Formula, Case, Method, Remark, ⁶⁷Zn quadrupole coupling constant (C_Q) [MHz]
amorphous InGaZnO4 (a-InGaZnO4), "Zn atom (bonded to 4 O; 3.52 Å from the defect) at an O vacancy holding one H (charge -1; as H on metal; the missing O was bonded to 3 In and 1 Zn; nearest metals Zn at 1.7 Å, In at 2.0 Å, In at 2.3 Å, In at 2.3 Å and Zn at 3.0 Å)", HSE06 on r2SCAN geometries, "such values missed their lab check; a learned potential made the glass; it may ionize in a larger cell; metals trap two of the electrons, and in HSE06 such forms are almost never as stable as charge +1", 48.4